Calculated properties

## theta-Al2O3, complex of Si incorporated on the Al sublattice and an O-site vacancy, charge state 0, 3-fold coordinated O site, C1 symmetry
r2SCAN results
average Si–O bond length over 3 bonds to the defect Si: 1.732 Å
net μ_spin: 1 μB

## m-ZrO2, complex of Hf incorporated on the Zr sublattice and Si incorporated on the Zr sublattice, charge state -1, C1 symmetry
r2SCAN results
average Si–O bond length over 3 bonds to the defect Si: 1.672 Å
net μ_spin: 1 μB

## ferroelectric orthorhombic HfO2, complex of Sc incorporated on the Hf sublattice and Si incorporated on the Hf sublattice, charge state -1, C1 symmetry
r2SCAN results
remark: the structure may be metastable in r2SCAN
average Si–O bond length over 3 bonds to the defect Si: 1.683 Å
net μ_spin: 0 μB